DFT-HSE06 predicts that AgNiTi4 (P4/mmm) (at the lattice parameters of Ti4NiCu) has a lowest optical phonon at the zone centre (negative if imaginary) of 111.2 cm⁻¹.
DFT-r2SCAN predicts that Zn2CdSSe2 (Cm) has a volume of 23 Å³/atom.
DFT-HSE06 gives PtNiCu2 (P4/mmm) (at the lattice parameters of Cu2NiCo) (remark: doubtful: the average over energy may be far from the value at the Fermi level itself, and can even change the other way) a density of states within about 0.2 eV of the Fermi level of 0.294 states/eV per atom.
DFT-PBEsol predicts that Al3PdZr2 (R-3m) (uniaxial strain ε = +3% along [1-100]) (remark: without LO-TO splitting) has a highest zone-center phonon frequency of 436 cm-1.